Simulation summary

1. Nb2W2S7Se [P1]: DFT (LDA) density of electronic states g(E) within roughly 0.4 eV on either side of the Fermi level 0.495 states/eV per atom